(1 1 1) C15 TmIr2 surface, outermost layer Tm, subsurface 3 Ir by r²SCAN => electron work function 2.2 eV
(10-11) SrNi2Ge surface (No. 194), outermost layer Ni, subsurface Ni and Sr by r²SCAN => electron work function 3.5 eV
YNiSb (No. 216), substitutional N on the Sb site, in the growth limit that most favours this defect by r2SCAN with HSE06 band edges => formation energy E_f of the defect with charge 0 for a Fermi level at the top of the valence band 4.67 eV
Si2ON2 (Cmc21), Ni on Si's site, in the growth that favours it most by r2SCAN with HSE06 band edges (remark: further charges may be stable) => E_form (EF at midgap) 3.90 eV